Calculated properties

Experimentally, WS2 (3R, R3m) at ambient pressure has an optical gap of 2.07 eV. At the GW (G₀W₀@PBE) level, 3R-tungsten(IV) sulfide (at 4.5 GPa) shows a calculated bandgap energy of 1.0 eV.

At the optB88-vdW level, W4S3Se2Te3 in Pm, No. 6 shows a volume of 24 Å3/atom.

According to LDA (VWN), Ti2GeSi in P4/mmm (at 8 GPa) has an average DOS within approximately ±0.2 eV of the Fermi level of 0.559 states/eV per atom and an average v_F of 4.503 10⁵ m/s.

According to DFT (LDA), NbMoS3Se in P3m1, No. 156 (remark: doubtful: it includes the strain energy of another functional's geometry) has a formation energy per atom of -1.1 eV per atom.

At the DFT-PBE level, MnFe2Pt in P3m1, No. 156 (remark: doubtful) shows an average nearest-neighbour interatomic distance of 2.541 Å, an a-axis lattice constant of 2.638 Å, a unit-cell parameter c of 8.494 Å and an average of the 12 shortest interatomic distances from the Pt site of 2.666 Å.

At the DFT (LDA) level, In2AlGaAsSb3 in Amm2, No. 38 shows a volume of 30 Å3/atom.

According to GW (G₀W₀@PBE), ScAl3O6 in Cm, No. 8 (+3.6% (100) biaxial strain) has a calculated bandgap energy of 6.7 eV.

According to DFT (r2SCAN), Ba3P in P63/mcm, No. 193 (at 6 GPa) (remark: without LO-TO splitting) has a highest phonon wavenumber at q = 0 (without LO–TO splitting) of 280 cm-1.